{"formula": "Zn3SSe2", "sg": "Cmc21", "case": "(100) surface, 17.6 Å film", "xc": "PBE+D3(BJ)", "ionisation energy [eV]": 5.80}
{"formula": "CrPS₄", "sg": "C2/m, #12", "case": "2D slab, 2L", "xc": "rev-vdW-DF2", "ionisation energy [eV]": 5.84}
{"formula": "HLiO", "sg": "P4/nmm, #129", "case": "2D slab, 5L", "xc": "HSE06@PBE", "ionisation energy [eV]": 6.33}
{"formula": "Ge₅P₆Si", "case": "2D slab", "xc": "PBEsol+D3", "remark": "doubtful: the result may have an error that comes from the set-up or the analysis", "ionisation energy [eV]": 5.64}
{"formula": "ordered AlP₀.₅As₀.₅(11-20) slab", "sg": "P3m1, #156", "case": "11.8 Å thick film", "xc": "HSE06@PBE", "ionisation energy [eV]": 5.91}
{"formula": "MoGeC2", "sg": "P3m1", "case": "(11-20) surface, 6.4 Å film", "xc": "DFT-r2SCAN", "ionisation energy [eV]": 4.67}
{"formula": "AlAsIn₂P₂(11-20) slab", "sg": "P3m1, #156", "case": "10.4 Å thick film", "xc": "rev-vdW-DF2", "ionisation energy [eV]": 5.43}
{"formula": "OSn", "sg": "Pmn2₁, #31", "case": "2D slab, 2L", "xc": "PBEsol+D3", "ionisation energy [eV]": 5.01, "experimental value": "OSn (P4/nmm): ionisation energy 4.65 eV (film, p-type, measured in air, photoelectron spectroscopy in air)"}
{"formula": "Ga2AlNAs2", "sg": "I-4m2", "case": "(100) surface, 3.7 Å film", "xc": "DFT (LDA)", "ionisation energy [eV]": 4.95}
{"formula": "rutile O₂Sn(100) slab", "sg": "P4₂/mnm, #136", "case": "11.9 Å thick film", "xc": "revPBE", "ionisation energy [eV]": 7.72, "experimental value": "O2Sn (P42/mnm): ionisation energy 8.6 eV"}
{"formula": "RbAgHfTe3", "sg": "P21/m", "case": "(001) surface, 10.0 Å film", "xc": "PW91", "ionisation energy [eV]": 5.05}
{"formula": "BrClCsTl(110) slab", "sg": "P4mm, #99", "case": "10.3 Å thick film", "xc": "DFT-PBEsol", "ionisation energy [eV]": 5.26}
{"formula": "ordered AlP₀.₄As₀.₆(11-20) slab", "sg": "R3m, #160", "case": "4.0 Å thick film", "xc": "DFT-PBE", "ionisation energy [eV]": 5.79}
{"formula": "ordered W₀.₅Mo₀.₅S₂", "sg": "Cm, #8", "case": "2D slab, 1L nanosheet", "xc": "r2SCAN+rVV10", "ionisation energy [eV]": 6.03}
{"formula": "O₃SnZn(001) slab", "sg": "C2/m, #12", "case": "15.3 Å thick film", "xc": "WC", "ionisation energy [eV]": 7.58}
{"formula": "CdHgSSe(11-20) slab", "sg": "R3m, #160", "case": "6.3 Å thick film", "xc": "DFT-PBE", "ionisation energy [eV]": 5.44}